Simulation summary

HSE predicts that a titanium-on-aluminum substitution adjacent to a hydrogen interstitial in wurtzite aluminum nitride (P6_3mc, hexagonal) (ground-state configuration in each charge state) (remark: the pair may not be bound; not checked against measurements) has a formation enthalpy change ΔHf of the defect (q = +2, EF = E_VBM) at -1.5% hydrostatic volumetric strain of 117 meV, a formation enthalpy change ΔHf of the defect (q = +2, EF = E_VBM) at +1.5% hydrostatic volumetric strain of -114 meV, a change in defect formation energy at -2% biaxial strain in the (001) plane for charge state +2, with the Fermi level at the VBM of -111 meV, a change in defect formation energy at +2% biaxial strain in the (001) plane for charge state +2, with the Fermi level at the VBM of 91 meV, a formation enthalpy change of the defect in charge state +2 with uniaxial loading along [100] to -1% strain, preferred orientation, Fermi energy at the valence-band edge of -47 meV and a formation enthalpy change of the defect in charge state +2 with uniaxial loading along [100] to +1% strain, preferred orientation, Fermi energy at the valence-band edge of -6 meV.
rev-vdW-DF2 gives SiH3Cl adsorbed on the Cu(111) surface a zero-point energy change on adsorption (ΔZPE) of -0.04 eV, a net Bader charge of the adsorbate of -0.14 e, an adsorption-induced work function shift Δφ for a surface area of 0.9 nm² per adsorbate of -0.10 eV and a highest-frequency harmonic mode of the adsorbate of 2156 cm-1.